Simulation summary

* Sr2CrWO6 (I4/mmm): r2SCAN+U ferromagnetic stabilization energy at fixed geometry -95.6 meV per magnetic atom, Δ(E_↑↓ − E_↑↑) per 1% increase in cell volume 3.84 meV per magnetic atom, moment magnitude with parallel spin alignment relative to that with antiparallel alignment 1.03, volume expansion with ferromagnetically aligned spins relative to antiferromagnetically aligned spins 0.54 %, relative reduction in E_FM − E_AFM at ΔV/V = +1% 4.0 %, E_↑↑ − E_↑↓ with the same cell and atomic positions for both spin configurations 96 meV per magnetic atom
* FeCr3O6 (R-3): r2SCAN+U ferromagnetic stabilization energy at fixed geometry -101.8 meV per magnetic atom, Δ(E_↑↓ − E_↑↑) per 1% increase in cell volume 4.30 meV per magnetic atom, volume expansion with ferromagnetically aligned spins relative to antiferromagnetically aligned spins 1.17 %, moment magnitude with parallel spin alignment relative to that with antiparallel alignment 1.03, relative reduction in E_FM − E_AFM at ΔV/V = +1% 4.2 %, E_↑↑ − E_↑↓ with the same cell and atomic positions for both spin configurations 102 meV per magnetic atom
* A-site-ordered perovskite YMn3Al4O12: r2SCAN+U ferromagnetic stabilization energy at fixed geometry -12.4 meV per magnetic atom, Δ(E_↑↓ − E_↑↑) per 1% increase in cell volume 0.52 meV per magnetic atom, moment magnitude with parallel spin alignment relative to that with antiparallel alignment 1.00, volume expansion with ferromagnetically aligned spins relative to antiferromagnetically aligned spins 0.06 %, magnitude of the shift in the ferromagnetic stabilization energy relative to antiparallel order for a 1% larger cell volume 0.52 meV per magnetic atom, magnitude of the volume change needed to make the two magnetic orders degenerate 23.6 %
* cubic rubidium nickel trifluoride (Pm-3m): r2SCAN+U ferromagnetic stabilization energy at fixed geometry -63.3 meV per magnetic atom, Δ(E_↑↓ − E_↑↑) per 1% increase in cell volume 2.04 meV per magnetic atom, volume expansion with ferromagnetically aligned spins relative to antiferromagnetically aligned spins 0.56 %, moment magnitude with parallel spin alignment relative to that with antiparallel alignment 1.02, relative reduction in E_FM − E_AFM at ΔV/V = +1% 3.2 %, E_↑↑ − E_↑↓ with the same cell and atomic positions for both spin configurations 63 meV per magnetic atom
* cubic CsFeO2: r2SCAN+U ferromagnetic stabilization energy at fixed geometry -415.1 meV per magnetic atom, Δ(E_↑↓ − E_↑↑) per 1% increase in cell volume 11.93 meV per magnetic atom, volume expansion with ferromagnetically aligned spins relative to antiferromagnetically aligned spins 2.72 %, moment magnitude with parallel spin alignment relative to that with antiparallel alignment 1.04
* Heusler Co2NbGa: r²SCAN ferromagnetic stabilization energy at fixed geometry 123.4 meV per magnetic atom, Δ(E_↑↓ − E_↑↑) per 1% increase in cell volume -3.19 meV per magnetic atom, volume expansion with ferromagnetically aligned spins relative to antiferromagnetically aligned spins -0.96 %, moment magnitude with parallel spin alignment relative to that with antiparallel alignment 0.91
* molybdenum(III) fluoride (Pm-3m): r2SCAN+U ferromagnetic stabilization energy at fixed geometry -92.6 meV per magnetic atom, Δ(E_↑↓ − E_↑↑) per 1% increase in cell volume 4.08 meV per magnetic atom, moment magnitude with parallel spin alignment relative to that with antiparallel alignment 1.01, volume expansion with ferromagnetically aligned spins relative to antiferromagnetically aligned spins 0.89 %, relative reduction in E_FM − E_AFM at ΔV/V = +1% 4.4 %, E_↑↑ − E_↑↓ with the same cell and atomic positions for both spin configurations 93 meV per magnetic atom
* Cs2NiF5 (P4/mmm): r2SCAN+U ferromagnetic stabilization energy at fixed geometry -66.2 meV per magnetic atom, Δ(E_↑↓ − E_↑↑) per 1% increase in cell volume 0.44 meV per magnetic atom, volume expansion with ferromagnetically aligned spins relative to antiferromagnetically aligned spins 0.17 %, moment magnitude with parallel spin alignment relative to that with antiparallel alignment 1.04, relative reduction in E_FM − E_AFM at ΔV/V = +1% 0.7 %, E_↑↑ − E_↑↓ with the same cell and atomic positions for both spin configurations 66 meV per magnetic atom